DFT results

The etch step (*Si)2(*SiH)SiF + HF(g) + H2O(g) → (*Si)2SiF2 + *SiH2 + H2O(g) (HF breaking the Si-Si dimer bond, with H2O as the proton's relay; doped with As; As in place of a subsurface Si, two bonds from the site) on (2×1) Si(100) with one hydrogen atom chemisorbed on each atom of the surface dimers (A_cell = 1.18 nm²) was studied in HSE06-D3(BJ)//r2SCAN+rVV10 (remark: a state is metallic, and so sensitive to the k-mesh; its electronic state is in doubt; its k-points omit Γ, so the gap may be too wide; the saddle covers only part of the step), where its calculated gap of the thin slab with its surface states (at the transition state) equals 0.00 eV.

Within r2SCAN+rVV10, the reaction O-H* + GeCl4 → O-GeCl3* + HCl (first ligand exchange) on α-cristobalite SiO2(101) with a single-silanol density of 4.9 nm⁻² (A_cell = 1.63 nm²) is found to have a calculated gap of the thin slab with its surface states (before the step) of 6.71 eV, a calculated gap of the thin slab with its surface states (at the transition state) of 3.98 eV and a calculated gap of the thin slab with its surface states (after the step, with any gaseous product gone) of 5.03 eV.